a-In–Ga–Zn–O with cation ratio In:Ga:Zn = 1:2:1, O atom (bonded to 1 In and 2 Ga; 2.94 Å from the defect) at interstitial H (charge +1; as a hydroxyl; nearest metals Ga at 2.3 Å, Ga at 2.6 Å, In at 2.7 Å, Ga at 2.8 Å and In at 3.0 Å) by HSE06 on r²SCAN geometries (remark: such values missed their lab check; a learned potential made the glass) → electric quadrupole coupling constant C_Q of the O-17 nucleus 6.21 MHz